Computed values

Q: What does r2SCAN molecular dynamics give for the recoil ejection of H from the surface of initially clean Si(100)-p(2×2) (asymmetric dimers) with 5.1 HCl/nm² added (kick along the outward normal to the H atom, which has 1 H-Si bond to the surface and lies 0.81 Å below the highest atom, 1.18 nm² cell at 0 K, one trajectory after a recoil of 3.906 eV)?
A: The elevation of H relative to its starting height at an elapsed time of 83.64 fs is 3.52 Å.